When NaCl-type MgO with 4 Be substituted for Mg per 16 formula units (one quasi-random cell, (001) film at +1% biaxial strain, space group P1) is calculated with r2SCAN+rVV10 (remark: not checked against measurements), the effective number of neighbours coordinating magnesium is 5.8, the greatest distance of any Mg atom from its ideal site is 0.26 Å and the greatest distance of any O atom from its ideal site is 0.31 Å.
We ran LDA on r2SCAN+rVV10 geometries on a slab model of the monoclinic HfO2 (-111) surface (P21/c, free-standing, 5 cation layers) (with 1 HF taken up on each face per 44 Å² cell) (remark: not checked against measurements; sensitive to the arrangement of H) and found that its absolute value of the vacuum-level discontinuity across the film is 0.69 eV.